Computed values

r²SCAN gives N<sub>O</sub>–Sc<sub>Hf</sub> in ordered Hf<sub>0.5</sub>Zr<sub>0.5</sub>O<sub>2</sub> (space group Pc, no. 7) (polar orthorhombic phase, alternating Hf and Zr (001) planes, +2 charge state, 3-fold coordinated O site, C1 symmetry) an average distance between the defect N atom and 2 neighboring O atoms of 1.464 Å and a total magnetic moment (spin contribution) of 0 Bohr magnetons.